{"compound": "rhombohedral PtSnHfSe6", "space_group": "R3, No. 146", "method": "r2SCAN+D3(BJ)", "harmonic average of the effective mass of holes over crystal directions [m_e]": 0.563}
{"compound": "Ca2IrH5", "space_group": "I4mm", "system": "on the lattice of Sr2IrH5", "method": "N12-SX", "calculated energy gap [eV]": 1.65}
{"compound": "tetragonal Sn2YMg", "space_group": "P4/mmm, No. 123", "method": "LDA", "B_0 [GPa]": 66}
{"compound": "hexagonal GaNiTi", "space_group": "P-62m, No. 189", "system": "biaxial ε_∥ = +0.5%, (10-10) plane", "method": "MACE-MPA-0 (machine-learned potential)", "lowest zone-centre optic mode frequency (negative when imaginary) [cm^-1]": 114.5}
{"compound": "rhombohedral YRb3Cl6", "space_group": "R-3, No. 148", "method": "LDA", "atomic volume [Å³/atom]": 31.5}
{"compound": "C2V3Mo", "space_group": "P-3m1", "method": "OFR2", "ΔH_f [eV atom⁻¹]": -0.48}
{"compound": "V3GeS8", "space_group": "Immm", "method": "PBEsol", "average DOS within approximately ±0.4 eV of the Fermi level [states/eV per atom]": 0.653, "spin polarisation of the electronic states near the Fermi level [%]": 8.57, "maximum zone-centre vibrational frequency of the computational cell [cm^-1]": 441.8, "highest spin magnetic moment among all atomic sites [μ_B]": 0.473}
{"compound": "trigonal In3Ni2", "space_group": "P-3m1, No. 164", "method": "M06-SX", "calculated energy gap [eV]": 0.00}
{"compound": "scheelite-type WBaO4", "measured": "formation enthalpy -407 kcal/mol (298 K)", "method": "HSE06", "ΔH_f [eV atom⁻¹]": -2.70}
{"compound": "tetragonal CuAgV2", "space_group": "P4mm, No. 99", "method": "PBEsol", "ΔH_f [eV atom⁻¹]": 0.20}
{"compound": "tetragonal CuFr2F5", "space_group": "P4/mmm, No. 123", "method": "PBEsol", "remark": "doubtful", "lowest zone-centre optic mode frequency (negative when imaginary) [cm^-1]": 41.78}
{"compound": "rhombohedral Mn3CrMo2", "space_group": "R-3m, No. 166", "system": "(0001) biaxial strain, ε_∥ = +1%, ε_⊥ = 0", "method": "MACE-MPA-0 (machine-learned potential)", "remark": "without LO-TO splitting", "highest optical phonon frequency at Γ [cm^-1]": 246}
{"compound": "trigonal CaBa2Se3", "space_group": "P-3m1, No. 164", "method": "r2SCAN", "atomic volume [Å³/atom]": 33.0}
{"compound": "tetragonal Ag8Cr", "space_group": "I4/mmm, No. 139", "method": "HSE06", "calculated energy gap [eV]": 0.00}
{"compound": "cubic InIrFeHf", "space_group": "F-43m, No. 216", "method": "PET-OMat-S (machine-learned potential)", "Hill-averaged shear modulus G_H [GPa]": 79.18, "aggregate Young's modulus Y (VRH) [GPa]": 205.3, "elastic constant C11 [GPa]": 249.7, "elastic constant C12 [GPa]": 126.9, "elastic constant C44 [GPa]": 93.90, "Poisson's ratio (Voigt–Reuss–Hill average)": 0.296}
{"compound": "cubic W2Nb", "space_group": "Fd-3m, No. 227", "method": "PBEsol", "remark": "doubtful: two programs disagree under PBEsol", "electron-phonon coupling strength λ": 1.304}